{"compound": "Li8HgCd3Cl16", "space_group": "Pm", "method": "G0W0 from r2SCAN", "computed G0W0 band gap [eV]": 4.96}
{"compound": "AgGaSnS4", "space_group": "I-4", "method": "G0W0 from r2SCAN", "computed G0W0 band gap [eV]": 2.75}